DFT results

[r2SCAN+rVV10] cubic NaBiTe2 (space group Fd-3m, cubic): volume per atom = 32 Å³ per atom